Simulation summary

BaAlUO5 in C2/c, #15
functional: r²SCAN+U
E_hull: 50 meV/atom
theoretical density: 6.28 g/cc

La2MnPt3Ga4 in P-4m2, #115
functional: r²SCAN
Pt–Ga nearest-neighbor distance: 2.53 Å
Mn–Ga nearest-neighbor distance: 2.59 Å
La–Pt nearest-neighbor distance: 3.26 Å